Mo3W5N8 (space group C2/m, monoclinic), [001] axis strained uniaxially by -2.4%; PBE; lattice parameter a 9.964 angstrom; unit-cell edge length b 5.750 angstrom; c-axis lattice parameter 5.628 angstrom; mass density 13.59 g/cm^3; mean nearest-neighbor separation 2.169 angstrom; shortest N–neighbor distance in the first coordination shell 2.162 angstrom
Heusler MnCo2Si (space group Fm-3m, cubic); PBEsol; electronic density of states near the Fermi level (within about 0.2 eV) 0.300 states/eV per atom; mean magnitude of the group velocity on the Fermi surface 5.208 10⁵ m/s; electron spin polarization in an energy window around E_F 97.05 %; modulus of rigidity (Hill average) 120.6 GPa; polycrystalline Young's modulus (Hill) 310.8 GPa; C11 350.7 GPa
LaLuAl2O6 (space group I-42m, tetragonal), +3% equibiaxial strain in (001), other strain components zero; mBJ (remark: doubtful); reciprocal of the direction-averaged inverse hole effective mass 3.140 m₀
Pt2Cu3Al3 (space group P-6m2, hexagonal); PBEsol; average volume per atom 14.7 Å^3/atom
HfGeO4 (space group Cmmm, orthorhombic); PBE; reciprocal of the direction-averaged inverse hole effective mass 1.725 m₀; modulus of rigidity (Hill average) 101.9 GPa; polycrystalline Young's modulus (Hill) 260.4 GPa; ν_VRH 0.278; v_L (polycrystal) 6.594 km/s
BaSrHf2O6 (space group P4/mmm), +1% biaxial strain in the (110) plane; PET-OMAD-S (machine-learned potential); average volume per atom 14.2 Å^3/atom
K5AgS3 (space group P-62m, hexagonal), under biaxial strain of +1% in the (0001) plane; PBE; lattice parameter a 8.663 angstrom; c-axis lattice parameter 4.735 angstrom; mass density 2.156 g/cm^3; mean nearest-neighbor separation 2.913 angstrom; shortest S–neighbor distance in the first coordination shell 2.538 angstrom; distance from sulfur to the furthest atom in its first coordination sphere 2.538 angstrom
Li8GeO6 (space group P6_3cm, hexagonal), [1-100] axis strained uniaxially by +1%; PBE; reciprocal of the direction-averaged inverse hole effective mass 2.268 m₀
TiCd2 (space group P6_3/mmc, hexagonal); PBE; electronic density of states near the Fermi level (within about 0.4 eV) 0.715 states/eV per atom; electron spin polarization in an energy window around E_F -9.42 %; highest spin moment of any atom 1.099 μB
BaFBr (space group F-43m, cubic), at 4 gigapascals; LDA (remark: without LO-TO splitting); highest Γ-point phonon frequency 184 cm^-1
HfTiV2Se8 (space group Cmm2, orthorhombic); r2SCAN; average volume per atom 22.8 Å^3/atom
WMoTe4 (space group P-6m2, hexagonal), under biaxial strain of -0.5% in the (0001) plane; rev-vdW-DF2; lattice parameter a 3.518 angstrom; c-axis lattice parameter 14.12 angstrom; mass density 8.670 g/cm^3; mean nearest-neighbor separation 2.731 angstrom; shortest W–neighbor distance in the first coordination shell 2.734 angstrom; distance from tungsten to the furthest atom in its first coordination sphere 2.734 angstrom
SnWSe4 (space group P2/m, monoclinic); LDA; electronic density of states near the Fermi level (within about 0.2 eV) 0.399 states/eV per atom
SnO, sheet, uniaxial ε = -3% along the shortest lattice translation; LDA; ionization potential (IP) 5.65 eV
AlNbO4 (space group P-4m2, tetragonal); HSE06; computed electronic band gap 3.47 eV
BiMnCo2O6 (space group Cmcm, orthorhombic); r2SCAN; net magnetic moment μ 0.40 μB per atom